Fe6Co in R-3m, no. 166 was studied in rVV10, where its lowest zone-center optical phonon frequency (negative if imaginary) equals 182.9 cm-1.

GaMnIr2 in P4/mmm, no. 123 was studied in MACE-MPA-0 (machine-learned potential), where its compression modulus equals 241 GPa.

NaInHfF6 in P312, no. 149 (ε_biax = +3% in the (10-10) plane) was studied in HSE06, where its V/N equals 19.8 Å³/atom.

Ti2VNi3 in R-3m, no. 166 was studied in vdW-DF2, where its D(E) averaged from about 0.2 eV below to about 0.2 eV above E_F equals 1.415 states/eV per atom.

Zr2Pt7 in C2/m, no. 12 was studied in EAM (force field), where its modulus of rigidity (Hill average) equals 34.26 GPa, its VRH-averaged elastic modulus E equals 96.78 GPa, its isotropic Poisson ratio (VRH) equals 0.412, its v_L (polycrystal) equals 3.740 km s⁻¹, its transverse sound velocity v_t of the polycrystalline aggregate equals 1.443 km s⁻¹ and its Debye temperature from elastic constants equals 188.2 K.

Within LDA, RbInHf2O6 in P4/mmm, no. 123 is found to have a theoretical minimum direct band gap of 1.554 eV.

GaAlSe3 in Cmc21 (+1.2% biaxial strain in the (010) plane) was studied in rev-vdW-DF2, where its average electron effective mass equals 0.13 m_0.

Ti5Cu6Al in Immm (+1.6% biaxial strain in the (010) plane, other dimensions held) was studied in HSE06, where its D(E) averaged from about 0.4 eV below to about 0.4 eV above E_F equals 0.460 states/eV per atom, its spin polarization ratio near the Fermi energy equals -4.25 % and its maximum atom-resolved spin moment equals 1.135 Bohr magnetons.